DFT results

Compound	Space group	Functional	Remark	Formation energy [eV per atom]	experiment
Cs1 F1 S2 Th1	P21/m	GGA-PBEsol	-	-2.4	-
YAP (yttrium orthoaluminate)	-	SevenNet-0 (machine-learned potential)	-	-3.3	formation enthalpy = -3.7589 eV/atom (perovskite, 298 K)
Y3Au2Al7	R-3m	GGA-PBEsol	-	-0.6	-
Cs2 H2 Pd1	Pnnm	optB88-vdW	doubtful: it includes the strain energy of another functional's geometry	-0.3	-